Simulation summary

We ran r2SCAN+rVV10 on YbBiCl6 [C2, #5] and found that its bulk over shear modulus is 2.11, its longitudinal sound speed is 2.19 km/s, its transverse sound speed is 1.18 km/s, its mean sound speed is 1.32 km/s, its Debye temperature is 127 K and its minimum lattice thermal conductivity is 0.26 W/(m K).
When HfTiAl [P6_3/mmc, #194] is calculated with DFT-r2SCAN (remark: metallic, and in good metals electrons carry most of the heat), the bulk over shear modulus is 1.54, the longitudinal sound speed is 5.36 km/s, the transverse sound speed is 3.16 km/s, the mean sound speed is 3.51 km/s, the Debye temperature is 398 K and the minimum lattice thermal conductivity is 0.94 W/(m K).